When initially bare InP(110), after adsorbing 1.4 F per nm² (1.47 nm² cell) is calculated with r2SCAN+rVV10, the mean net atomic charge (Bader) before modification, surface In that gains 1 added F neighbours is 0.87 e, the mean net atomic charge (Bader) after modification, surface In with 1 added F neighbors is 1.24 e, the avg. In-P back bond length, surface before modification, intact bonds, surface In with 1 added F is 2.512 Å and the mean In–P back-bond length after modification, intact back bonds of surface In bonded to 1 added F is 2.573 Å. When gaseous BaO (name: barium monoxide) is calculated with binary-encounter-Bethe (BEB) theory on Hartree-Fock orbitals with an ωB97M-V threshold (remark: not checked against measurements; too low, as an outer core shell is left out), the total cross section for ionization by electron impact at 50 eV is 8.82 Å², the total cross section for ionization by electron impact at 70 eV is 8.64 Å², the total cross section for ionization by electron impact at 100 eV is 7.99 Å², the total cross section for ionization by electron impact at 200 eV is 5.99 Å², the total cross section for ionization by electron impact at 500 eV is 3.39 Å² and the total cross section for ionization by electron impact at 1000 eV is 2.02 Å².